Simulation summary

According to RPBE, cubic gallium monoarsenide (GaAs) (#216) ([111] tensile test at a constant confining pressure of 4 GPa, other stresses relaxed, stress and strain measured from the hydrostatically compressed state) (remark: not checked against measurements) has an ideal tensile strength (first peak of the true stress) of 14.1 GPa and an engineering tensile strain at the peak stress of 17.5 %.

According to RPBE, hexagonal aluminium nitride (AlN) (#186) (wurtzite-type, uniaxial tensile stress ∥ [2-1-10] added to a fixed isotropic tension of 2 GPa, cell otherwise relaxed, stress and strain taken from the prestressed state) (remark: not checked against measurements) has an ideal tensile strength (first peak of the true stress) of 35.2 GPa and an engineering tensile strain at the peak stress of 20 %.

At the GGA-PBEsol level, an ordered alloy with C substituting for 1 of 16 Si atoms in elemental silicon (Si) (#227) (Si15C (F-43m), uncharged cell, stretched in the [111] direction with all other strains free to relax) (remark: not checked against measurements; the structure may change to another form before the highest stress; earlier instabilities weren't tested) shows an ideal tensile strength (first peak of the true stress) of 16.6 GPa, an engineering tensile strain at the peak stress of 17.5 % and a change in the ideal tensile strength from the pure host's of -17.7 %.